{"compound": "V_O with 2 added F near the a-HfO2/a-SiO2 interface", "system": "z = 5.5 Å into amorphous SiO2, with z = 0 at interface 1", "method": "hybrid DFT (HSE06)", "remark": "one site in one model; shallow levels aren't counted", "stable charge across the gap of amorphous HfO2 [e]": 0.00}